When a C atom (bonded to H, 2 C and Pt, and to Al of the surface) of intact adsorbed Pt(MeCp)Me3 on clean (110) surface of RuAl (surface coverage 1.00 nm⁻²) is calculated with RPBE ΔSCF on r2SCAN+rVV10 geometries (remark: its lab check passed, but had no case like this; partly dissociated, with a bond stretched by over 18%; at best metastable, as a reacted form is lower), the core-level C 1s binding energy (from the Fermi level, calibrated to one measured line) is 283.73 eV.